Simulation summary

Task: estimate the HSE result for Al₂CdZnAg₄Te₈ (C2, #5).
Answer: theoretical band gap 0.00 eV

Task: estimate the SevenNet-0 (machine-learned potential) result for SnHfCd₂O₆ (P2₁/c, #14).
Answer: shear modulus (Hill average) 69.88 GPa, Young's modulus (Hill average) 183.6 GPa, highest zone-centre vibration of the computed cell 696.0 cm⁻¹, energy of mixing from CdSnO3 and CdHfO3 in the Pnma structure -4.233 meV/atom, Poisson's ratio (Hill average) 0.314 and longitudinal speed of sound in a polycrystal 5.642 km/s

Q: What does LDA give for TaHf₂Se₃Te₃ (Cm, #8)?
A: The density of states within about 0.2 eV of the Fermi level is 0.408 states/eV per atom.

Q: What does MACE-MPA-0 (machine-learned potential) give for the (001) surface of TiAl2 (I41/amd) (12.1 Å film)?
A: The surface energy is 1.67 J/m².

Task: estimate the HSE result for Sr₅N₂Se₂ (C2/m, #12).
Answer: lattice constant a 14.19 Å, lattice constant b 5.035 Å, lattice constant c 8.097 Å, density 4.367 g/cm³, mean distance to the nearest neighbour 2.672 Å and β of the conventional cell 124.9 °

Task: estimate the HSE result for the (001) surface of CuCo₆ (C2/m, #12) (22.0 Å thick film).
Answer: density of states within about 0.2 eV of the Fermi level 0.258 states/eV per atom, spin polarisation near the Fermi level -20.94 % and largest spin moment on one atom 2.178 μB

Task: estimate the GGA-PBEsol result for Zn₅Cd₃Se₄Te₄ (R3m, #160).
Answer: theoretical gap between filled and empty levels 0.025 eV

Task: estimate the GGA-PBEsol result for Sc substituting for Nb in Ta2NbMo5 (I4/mmm) (1 in 4).
Answer: density of states within about 0.4 eV of the Fermi level 0.653 states/eV per atom

Q: What does r2SCAN+D3(BJ)-ATM+SOC give for Au₄AgMgCa (I-4m2, #119)?
A: The theoretical band gap is 0.00 eV.

Q: What does mBEEF give for Cd_Au (6-fold site) in AuScOSe (P2₁, #4) (sublattice concentration 1/8) (remark: doubtful: it includes the strain energy of another functional's geometry)?
A: The substitution energy is 0.40 eV.

Q: What does r2SCAN+D4 give for neutral S_P in a sheet of AlPSiS (48-atom host supercell) (remark: doubtful)?
A: The electron affinity is 4.33 eV.

Q: What does GGA-PBEsol give for RhLa₃Se₂ (I4/mmm, #139)?
A: The density of states within about 0.2 eV of the Fermi level is 0.782 states/eV per atom, the shear modulus (Hill average) is 31.31 GPa, the Young's modulus (Hill average) is 82.00 GPa, the elastic constant C11 is 96.34 GPa, the elastic constant C12 is 68.56 GPa and the elastic constant C13 is 39.13 GPa.

Q: What does v2-sregTM give for the (11-20) surface of NiAs-type TiSe (10.1 Å thick film)?
A: The density of states within about 0.2 eV of the Fermi level is 0.767 states/eV per atom.

Task: estimate the SevenNet-l3i5 (machine-learned potential) result for neutral v_Zr in a sheet of ZrS₂Br₂ (30-atom simulation cell, with respect to the elemental phases).
Answer: formation energy 6.19 eV

Task: estimate the r²SCAN result for Pt_Ir (5-fold site) in SnIr₂LaGe (Cmme, #67) (sublattice concentration 1/12).
Answer: substitution energy -0.77 eV

Q: What does vdW-DF-cx give for the (100) surface of NiHf₂Si₂ (P4/mbm, #127) (12.3 Å thick film)?
A: The work function is 3.84 eV.

Task: estimate the r²SCAN result for neutral Al_Ga (site 2 of 4) in Al₂Ga₄As₅Sb (P1, #1) (24-atom host supercell).
Answer: mean outward shift of the defect site's first shell of neighbours -0.003 Å and largest shift of a host atom 0.007 Å

Q: What does MACE-MPA-0 (machine-learned potential) give for neutral v_Pd (site 2 of 2) in Pd₃Ti (I4/mmm, #139) (32-atom cell, Pd-rich growth conditions)?
A: The formation energy is 1.94 eV.

Task: estimate the r2SCAN+rVV10 result for Ta substituting for Nb in NbTe5 (Cmcm) (1 in 6).
Answer: substitution energy 0.39 eV

Q: What does vdW-DF-cx give for 1T-CrS₂?
A: The density of states within about 0.4 eV of the Fermi level is 0.879 states/eV per atom.

Q: What does HISS give for the (010) surface of AlGaS₂Se (Cm, #8) (5.6 Å thick film) (remark: doubtful: the cells may differ in a second way, such as a distortion that only some of them made, so their differences needn't come from the stated change)?
A: The theoretical smallest direct gap is 3.633 eV.

Q: What does LDA give for In_Al in a sheet of AlAsSiS (sublattice concentration 1/12) (remark: doubtful)?
A: The electron affinity is 3.93 eV.

Q: What does GGA-PBEsol give for Rh₂W (P2₁/m, #11)?
A: The density of states within about 0.4 eV of the Fermi level is 0.708 states/eV per atom.

Task: estimate the r²SCAN result for neutral v_O (site 2 of 2) in Co₄SrO₈ (R-3m, #166) (26-atom simulation cell, with respect to the elemental phases).
Answer: formation energy 3.25 eV